{"compound": "Co8H", "space_group": "Fm-3m", "method": "DFT (r2SCAN)", "largest atomic moment [μB]": 2.05, "magnetisation [T]": 1.90, "size of the spin polarisation at Fermi level [%]": 68, "lead of parallel spins over the best other order [meV per magnetic atom]": 108}
{"compound": "Mn3O4", "space_group": "I41/amd", "method": "DFT-PBE", "largest atomic moment [μB]": 3.74, "magnetisation [T]": 0.00, "lead of parallel spins over the best other order [meV per magnetic atom]": -149, "lab value": "ordered moment 3.64 μB (hausmannite, for Mn, 4.7 K, octahedral B site), saturation magnetisation 0.274 T (body-centred tetragonal, 0 K)"}
{"compound": "FeWP2", "space_group": "P63/mmc", "method": "DFT (r2SCAN)", "largest atomic moment [μB]": 1.79, "magnetisation [T]": 0.00, "size of the spin polarisation at Fermi level [%]": 0.0, "lead of parallel spins over the best other order [meV per magnetic atom]": -13}
{"compound": "KV4C3O2", "space_group": "R-3m", "method": "DFT (r2SCAN)", "largest atomic moment [μB]": 0.89, "magnetisation [T]": 0.00, "size of the spin polarisation at Fermi level [%]": 0.0, "lead of parallel spins over the best other order [meV per magnetic atom]": -67}
{"compound": "LiMnPdGe", "space_group": "F-43m", "method": "DFT-PBE", "largest atomic moment [μB]": 3.77, "magnetisation [T]": 0.81, "size of the spin polarisation at Fermi level [%]": 97, "lead of parallel spins over the best other order [meV per magnetic atom]": 140}
{"compound": "RuTl2Cl6", "space_group": "I4/mmm", "method": "r2SCAN+rVV10", "largest atomic moment [μB]": 1.28, "magnetisation [T]": 0.00}
{"compound": "CoGeAs", "space_group": "P21/c", "method": "DFT (r2SCAN)", "remark": "the magnetic order is undecided", "largest atomic moment [μB]": 0.47, "magnetisation [T]": 0.00, "size of the spin polarisation at Fermi level [%]": 0.0, "lead of parallel spins over the best other order [meV per magnetic atom]": -0.2}
{"compound": "Gd4B3C4", "space_group": "P2/m", "method": "DFT (r2SCAN)", "largest atomic moment [μB]": 6.96, "magnetisation [T]": 2.07, "size of the spin polarisation at Fermi level [%]": 8, "lead of parallel spins over the best other order [meV per magnetic atom]": 1}
{"compound": "Cr3B2O8", "space_group": "R-3m", "method": "DFT-PBE", "largest atomic moment [μB]": 1.89, "magnetisation [T]": 0.00, "size of the spin polarisation at Fermi level [%]": 0.0, "lead of parallel spins over the best other order [meV per magnetic atom]": -256}
{"compound": "MoF4", "space_group": "Fmmm", "method": "r2SCAN+U", "largest atomic moment [μB]": 1.03, "magnetisation [T]": 0.00}
{"compound": "LiNi2ScO4", "space_group": "Cmmm", "method": "r2SCAN+U", "largest atomic moment [μB]": 1.66, "magnetisation [T]": 0.00, "lead of parallel spins over the best other order [meV per magnetic atom]": -117}
{"compound": "CrFe3Sr4O8", "space_group": "P4/mmm", "method": "DFT (r2SCAN)", "largest atomic moment [μB]": 3.34, "magnetisation [T]": 0.00, "size of the spin polarisation at Fermi level [%]": 97, "lead of parallel spins over the best other order [meV per magnetic atom]": -104}
{"compound": "Ga2Cu3FeTi2", "space_group": "Pn-3m", "method": "DFT (r2SCAN)", "largest atomic moment [μB]": 2.07, "magnetisation [T]": 0.00, "size of the spin polarisation at Fermi level [%]": 0.0, "lead of parallel spins over the best other order [meV per magnetic atom]": -30}
{"compound": "Mn16Ba7P16", "space_group": "P4/mmm", "method": "DFT (r2SCAN)", "largest atomic moment [μB]": 3.72, "magnetisation [T]": 0.00, "lead of parallel spins over the best other order [meV per magnetic atom]": -478}
{"compound": "U16O31", "space_group": "I-43m", "method": "r2SCAN+U", "remark": "the magnetic order is undecided", "largest atomic moment [μB]": 1.81, "magnetisation [T]": 0.60, "size of the spin polarisation at Fermi level [%]": 100}
{"compound": "Cr2CoO8", "space_group": "P-1", "method": "r2SCAN+U", "largest atomic moment [μB]": 0.87, "magnetisation [T]": 0.00, "lead of parallel spins over the best other order [meV per magnetic atom]": -3}
{"compound": "InCuF6", "space_group": "P312", "method": "DFT (r2SCAN)", "largest atomic moment [μB]": 1.24, "magnetisation [T]": 0.00, "lead of parallel spins over the best other order [meV per magnetic atom]": -5}
{"compound": "V3Ac2Na2O10", "space_group": "I4/mmm", "method": "r2SCAN+U", "largest atomic moment [μB]": 0.76, "lead of parallel spins over the best other order [meV per magnetic atom]": -46}
{"compound": "SnZn3Mn5Zr", "space_group": "Cm", "method": "r2SCAN+rVV10", "largest atomic moment [μB]": 3.77, "magnetisation [T]": 0.00, "size of the spin polarisation at Fermi level [%]": 0.0, "lead of parallel spins over the best other order [meV per magnetic atom]": -10}
{"compound": "FeCdF4", "space_group": "Cmmm", "method": "r2SCAN+U", "largest atomic moment [μB]": 3.46, "magnetisation [T]": 0.00, "lead of parallel spins over the best other order [meV per magnetic atom]": -1}
{"compound": "InRh6SmB2", "space_group": "Fm-3m", "method": "DFT (r2SCAN)", "remark": "4f moments left out; the magnetic order is undecided", "largest atomic moment [μB]": 0.18, "magnetisation [T]": 0.08, "size of the spin polarisation at Fermi level [%]": 1, "lead of parallel spins over the best other order [meV per magnetic atom]": 1}
{"compound": "FeBi2NaS5", "space_group": "P2/m", "method": "DFT (r2SCAN)", "largest atomic moment [μB]": 3.33, "magnetisation [T]": 0.00, "size of the spin polarisation at Fermi level [%]": 0.0, "lead of parallel spins over the best other order [meV per magnetic atom]": -486}
{"compound": "AuSr3", "space_group": "R-3", "method": "DFT (r2SCAN)", "largest atomic moment [μB]": 0.01, "magnetisation [T]": 0.02, "size of the spin polarisation at Fermi level [%]": 2, "lead of parallel spins over the best other order [meV per magnetic atom]": 8}
{"compound": "Co3F4", "space_group": "Fd-3m", "method": "r2SCAN+U", "remark": "the magnetic order is undecided", "largest atomic moment [μB]": 2.51, "magnetisation [T]": 0.96, "size of the spin polarisation at Fermi level [%]": 88, "lead of parallel spins over the best other order [meV per magnetic atom]": 0.0}